| Formula | System | Functional | Remark | Segregation energy at the most stable site, relative to a substitutional site in bulk Mo (negative = favorable segregation) [eV] |
|---|---|---|---|---|
| Au at the bcc Mo Σ5 (310)[001] symmetric tilt GB | one solute atom per 0.78 nm² | RPBE | the same calculation in r2SCAN missed its lab check | -0.87 |